DFT results

At the GGA-PBEsol level, CdPb3S4 (space group Pm-3m) shows a polycrystalline transverse sound velocity of 2.072 km s⁻¹ and a θ$_{D}$ from the mean sound velocity of 237.6 K.

At the PET-MAD-S 1.6 (machine-learned potential) level, Cs1 I6 In1 Sr1 (space group P312, No. 149) shows an atomic volume of 53.1 Å³ per atom.